DFT results

formula	space group	case	functional	calculated E$_{gap}$ [eV]
monoclinic Cu$_{6}$TiIn	P2$_{1}$/m, no. 11	2 + 2 superlattice	HSE	0.0